Computed values

Crystal; Symmetry; System; Theory; Result; measured
rhombohedral Cs4NaGeWO3F9; R3m; -; r2SCAN; cell volume per atom 18 Å³/atom; -
LiBC; P-6m2; -; r²SCAN+rVV10; cell volume per atom 8 Å³/atom; -
orthorhombic IrSbS; Pca2_1; carriers: holes; HSE06 with spin-orbit coupling where it matters, at 300 K; m*_DOS,h (HSE06) 1.70 m_0; -
tetragonal RuPtGa3; I4mm; (105) slab; r2SCAN; surface energy per unit area 1.3 J m-2; -
orthorhombic Ba2YInO5; Ima2; -; r2SCAN; E_f -2.9 eV/atom; -
Ni7In4Sn3; P6/m; -; r2SCAN; cell volume per atom 17 Å³/atom; -
hexagonal CsNb5W4Si18N36; P-6; -; PBEsol; K0 71 GPa; -
monoclinic MgP2O6 (magnesium metaphosphate); C2/c; (100) slab; r2SCAN; surface energy per unit area 0.9 J m-2; -
orthorhombic Ta28AgTe4Se4; Cmmm; -; r²SCAN+rVV10; magnetic moment 0.0 μ_B/atom; -
rhombohedral Ba3Ni2C6; R-3m; -; r²SCAN+rVV10; "mass per unit volume 4.52 g/cm3; cohesive energy of the solid 5.68 eV/atom; Fermi-level density of states 0.474 per eV per atom"; -
FeTa2O6; P42/mnm; -; r²SCAN+U; "mass per unit volume 8.15 g/cm3; energy above the convex hull of competing phases -47 meV per atom"; density 7.8 g/cm³ (skogbolite, tetragonal, specific gravity of mineral)
rhombohedral W2As4S7; R3; -; r²SCAN+rVV10; cell volume per atom 24 Å³/atom; -
monoclinic SiTeO5; C2/c; -; r2SCAN; K0 108 GPa; -
hexagonal GaNb4N3; P6_3/mmc; -; a learned potential, on a structure that the potential relaxed and DFT didn't; "V_MLIP (MLIP-relaxed geometry, not DFT-relaxed) 12.23 Å³/atom; energy of formation ΔEf from a machine-learned interatomic potential at the geometry optimized with that potential rather than DFT -0.930 eV/atom; MLIP energy above competing phases (MLIP-relaxed structure, no DFT relaxation) 141 meV per atom"; -
rhombohedral GeB2O4; R-3; -; HSE06; computed band gap 4.4 eV; -
orthorhombic Mg3Zn12GeF32; Cmmm; -; r²SCAN+rVV10; E_f -2.8 eV/atom; -